We ran r2SCAN+rVV10 on a neutral Mg atom on Al's site in clean AlAs(110) surface (1.36 nm² cell) and found that its mean bond distance from Mg in the top atomic layer to neighbouring host atoms is 2.55 Å, its bond length averaged over all bonds from a second-atomic-layer Mg atom to the host lattice is 2.59 Å, its mean Mg–host bond distance with Mg in the 3rd atomic layer is 2.57 Å, its mean Mg-host bond length, fourth atomic layer is 2.56 Å and its mean Mg-host bond distance (Mg in the 6th atomic layer) is 2.56 Å.